Calculated properties

| Compound | Space group | System | experiment | Method | Remark | Result |
|---|---|---|---|---|---|---|
| Si₃Ge₂Sn | P3m1, trigonal | +0.5% biaxial strain in the (0001) plane | - | LDA | - | energy relative to the unstrained structure 0.614 meV atom⁻¹; average in-plane stress (σxx + σyy)/2 (tensile > 0) 0.883 GPa |
| Cs₅Mn₂FeO₆ | I4̄2d, tetragonal | - | - | PBE+U | - | volume per atom 24.4 Å³/atom |
| Ba2Bi2O5 | P21/c | +2.4% biaxial strain in the (001) plane | - | BLYP | - | average electron effective mass 0.55 m₀ |
| PtSi₂C₂Sn | Imm2, orthorhombic | -1% uniaxial strain along [100] | - | PBE | - | energy relative to the unstrained structure 1.316 meV atom⁻¹; σ (uniaxial, tension positive) -2.960 GPa |
| wurtzite CdSe | - | -0.8% biaxial strain in the (0001) plane | - | PET-MAD-S 1.6 (machine-learned potential) | - | lowest Γ-point phonon frequency excluding acoustic modes (imaginary reported as negative) 38.08 cm^-1 |
| CdHgS2 | P3m1 | +2% uniaxial strain along [0001] | - | PBEsol | without LO-TO splitting | highest Γ-point phonon frequency 287 cm^-1 |
| Sr₂HfTiO₆ | Amm2, orthorhombic | - | - | PBEsol | - | mass per unit volume 6.384 g/cm³; avg. NN distance rNN 2.072 Å; cell length a 7.920 Å; cell length b 5.696 Å; unit cell dimension c 5.739 Å; mean Sr-site bond distance (CN = 5) 2.724 Å |
| rhombohedral BiFeO₃ | R3c, rhombohedral | at 20 GPa | BiFeO3 (perovskite): saturation moment per atom 0.01 μB (in a saturating field, 5 K, weak ferromagnetism of canted antiferromagnet, epitaxial film, SQUID magnetometry) | PBEsol+U | - | magnetic moment per atom 0.00 μ_B/atom |
| InGaSe₂Te | P3m1, trigonal | - | - | LDA | - | volume per atom 24.2 Å³/atom |
| LiZnAlF₆ | P312, trigonal | - | - | PBEsol | - | mass per unit volume 3.913 g/cm³; avg. NN distance rNN 1.862 Å; cell length a 4.869 Å; unit cell dimension c 4.409 Å; mean Zn-site bond distance (CN = 6) 2.058 Å |
| Cu3Au-type MnPd₃ | - | - | - | WC | - | magnetic moment per atom 1.11 μ_B/atom |
| Cs₂FeS₂ | Ibam, orthorhombic | - | - | revPBE | - | enthalpy of formation -1.03 eV/atom |
| Li2SbNbO6 | R-3 | - | - | PBE | - | directionally averaged hole effective mass (harmonic mean) 2.220 m₀ |
| ordered TlCl₀.₅I₀.₅ | P4/mmm, tetragonal | - | - | PBE | - | average electron effective mass 0.41 m₀ |
| CrNbVN3 | P-6 | - | - | revPBE | - | calculated band-gap energy 0.00 eV |
| AgBr | - | 2D sheet | - | PBEsol | - | E_vac − E_CBM 4.58 eV |
| HfVSe₄ | P2/m, monoclinic | - | - | PBE+D3(BJ) | - | volume per atom 21.4 Å³/atom |
| KLuSn2O6 | P4/mmm | - | - | HSE06@PBE | - | calculated Eg (direct) 3.895 eV |
| Pb₃F₅I | Cmc2₁, orthorhombic | at 3 GPa | - | LDA | - | calculated band-gap energy 3.05 eV |
| ordered Ge₁.₅Sn₁.₅N₄ | C2, monoclinic | - | - | PBE | - | average electron effective mass 0.13 m₀ |
| H₃InO₃ | P2₁/c, monoclinic | - | - | PBE+D3(BJ) | - | volume per atom 9.6 Å³/atom |
| LaSc₂BiO₆ | R32, rhombohedral | - | - | PBEsol | - | directionally averaged hole effective mass (harmonic mean) 3.031 m₀ |
| Cd₂Ta₂O₇ | Fd3̄m, cubic | - | - | PBE | doubtful: it includes the strain energy of another functional's geometry | enthalpy of formation -2.33 eV/atom |
| Cu₅CoSn₂ | Pmm2, orthorhombic | at 2.5 GPa | - | PBE | - | volume per atom 13.9 Å³/atom |